DFT results

## NH2/NH3-terminated AlN(0001), with NH2 on 3/4 and NH3 on 1/4 of the topmost Al atoms, reaction N-H* + Hf(MeCp)2Me(OMe) → N-Hf(MeCp)2Me* + MeOH (with that N pulled off the surface, so that the unit has no bond to the surface; Hf(MeCp)2Me(OMe) = methoxo(methyl)bis(methylcyclopentadienyl)hafnium), in-plane cell area 1.00 nm², pressure of the gas 10 Pa
transition-state theory on ωB97M-V//r²SCAN+rVV10 results
remark: r2SCAN+rVV10 missed its lab check on sticking probabilities; a higher saddle may lie on the way; a product has no bond to the surface, and might desorb; the polar slab has an unscreened field; with estimated vibrations
log10 of the net rate per site in s⁻¹ at 150 °C, ignoring competing reactions: -20.2
log10 of the net rate per site in s⁻¹ at 250 °C, ignoring competing reactions: -16.7
log10 of the net rate per site in s⁻¹ at 350 °C, ignoring competing reactions: -14.3
log10 of the net rate per site in s⁻¹ at 450 °C, ignoring competing reactions: -12.5

## clean W(110), reaction HexSH → C6H13S* + H* (by C-H scission; HexSH = hexanethiol), in-plane cell area 1.13 nm², pressure of the gas 10 Pa
transition-state theory on rev-vdW-DF2//r²SCAN+rVV10 results
remark: this method missed its lab check on sticking probabilities; with estimated vibrations
log10 of the net rate per site in s⁻¹ at 150 °C, ignoring competing reactions: 4.3
log10 of the net rate per site in s⁻¹ at 250 °C, ignoring competing reactions: 4.3
log10 of the net rate per site in s⁻¹ at 350 °C, ignoring competing reactions: 4.3
log10 of the net rate per site in s⁻¹ at 450 °C, ignoring competing reactions: 4.3

## a-Ta2O5 slab with 4.7 surface OH per nm², reaction Ru(PhEt)(Et-chd) → RuC8H12* + C8H10* (Ru(PhEt)(Et-chd) = (1-ethyl-1,4-cyclohexadiene)(ethylbenzene)ruthenium), in-plane cell area 1.27 nm², pressure of the gas 10 Pa
transition-state theory on r²SCAN+rVV10 results
remark: this method missed its lab check on sticking probabilities; a by-product's leaving isn't counted; a lower path may exist; crowded by its periodic images; one patch of a glass that a learned potential made; the product can fall back, so it assumes a further step that takes 1 s; the saddle may be that of another motion; the slab has a lower form; with estimated vibrations
log10 of the net rate per site in s⁻¹ at 150 °C, ignoring competing reactions: -14.2
log10 of the net rate per site in s⁻¹ at 250 °C, ignoring competing reactions: -13.2
log10 of the net rate per site in s⁻¹ at 350 °C, ignoring competing reactions: -13.6
log10 of the net rate per site in s⁻¹ at 450 °C, ignoring competing reactions: -13.9

## a-TiO2 slab with 4.1 surface OH per nm², reaction O-H* + Ru(EtCp)2 → O-Ru(EtCp)* + EtCpH (Ru(EtCp)2 = bis(ethylcyclopentadienyl)ruthenium) at a full inhibitor layer of acetylacetone (enol) (bound by Hacac + OH* → C5H7O2* + H2O; 2.0 per nm²), in-plane cell area 1.46 nm², pressure of the gas 10 Pa
transition-state theory on HSE06-D3(BJ)//r²SCAN+rVV10 results
remark: not checked against measurements; from a constrained structure, not a true saddle; one patch of a glass that a learned potential made; with estimated vibrations
log10 of the net rate per site in s⁻¹ at 150 °C, ignoring competing reactions: -27.3
log10 of the net rate per site in s⁻¹ at 250 °C, ignoring competing reactions: -22.2
log10 of the net rate per site in s⁻¹ at 350 °C, ignoring competing reactions: -18.9

## clean Ru(0001), reaction [C5H6O2]H* + Hf(MeCp)2Me(OMe) → [C5H6O2]Hf(MeCp)2(OMe)* + CH4 (Hf(MeCp)2Me(OMe) = methoxo(methyl)bis(methylcyclopentadienyl)hafnium) at a full inhibitor layer of acetylacetone (enol) (bound by Hacac → C5H7O2* + ½ H2; 2.5 per nm²), less one molecule per cell,, in-plane cell area 1.57 nm², pressure of the gas 10 Pa
transition-state theory on rev-vdW-DF2//r²SCAN+rVV10 results
remark: not checked against measurements; with estimated vibrations
log10 of the net rate per site in s⁻¹ at 150 °C, ignoring competing reactions: -8.7
log10 of the net rate per site in s⁻¹ at 250 °C, ignoring competing reactions: -7.9
log10 of the net rate per site in s⁻¹ at 350 °C, ignoring competing reactions: -7.4

## amorphous Al2O3 with 7.2 OH per nm², reaction MoCl5 → MoCl4* + Cl* at a full inhibitor layer of methanesulfonic acid (bound by MeSO3H + OH* → CH3SO3* + H2O; 3.6 per nm²), less one molecule per cell,, 1.11 nm² cell, gas at 10 Pa
transition-state theory on optB88-vdW//r²SCAN+rVV10 results
remark: not checked against measurements; an unconfirmed saddle; one patch of a glass that a learned potential made; the product can fall back, so it assumes a further step that takes 1 s; the slab has a lower form; with estimated vibrations
log10 of the net rate per site in s⁻¹ at 250 °C, ignoring competing reactions: -0.2
log10 of the net rate per site in s⁻¹ at 400 °C, ignoring competing reactions: -3.3
log10 of the net rate per site in s⁻¹ at 550 °C, ignoring competing reactions: -5.2

## a-HfO2 slab with 6.7 surface OH per nm², reaction O-[C3H9Si]* + Hf(NMe2)4 → O-Hf(NMe2)3* + [C3H9Si]NMe2 (Hf(NMe2)4 = tetrakis(dimethylamido)hafnium) at a full inhibitor layer of (dimethylamino)trimethylsilane (bound by SiMe3(NMe2) + H* → SiC3H9* + C2H7N; 2.5 per nm²), in-plane cell area 1.19 nm², pressure of the gas 10 Pa
transition-state theory on rev-vdW-DF2//r²SCAN+rVV10 results
remark: not checked against measurements; an unconfirmed saddle; one patch of a glass that a learned potential made; other bonds change too; with estimated vibrations
log10 of the net rate per site in s⁻¹ at 150 °C, ignoring competing reactions: -19.7
log10 of the net rate per site in s⁻¹ at 250 °C, ignoring competing reactions: -17.0
log10 of the net rate per site in s⁻¹ at 350 °C, ignoring competing reactions: -15.1

## amorphous MoO3 with an OH density of 4.1 nm⁻², as a model of native Mo oxide, reaction O-H* + Hf(NMe2)4 → O-Hf(NMe2)3* + HNMe2 (Hf(NMe2)4 = tetrakis(dimethylamido)hafnium) at a full inhibitor layer of ethanol (bound by EtOH + OH* → C2H5O* + H2O; 3.4 per nm²), in-plane cell area 1.46 nm², pressure of the gas 10 Pa
transition-state theory on HSE06-D3(BJ)//r²SCAN+rVV10 results
remark: not checked against measurements; a structure isn't fully relaxed; from a constrained structure, not a true saddle; its electronic state is in doubt; may be too low, as electrons probably enter the slab's coarsely sampled conduction band; one patch of a glass that a learned potential made; with estimated vibrations
log10 of the net rate per site in s⁻¹ at 150 °C, ignoring competing reactions: 2.8
log10 of the net rate per site in s⁻¹ at 250 °C, ignoring competing reactions: 3.5
log10 of the net rate per site in s⁻¹ at 350 °C, ignoring competing reactions: 2.6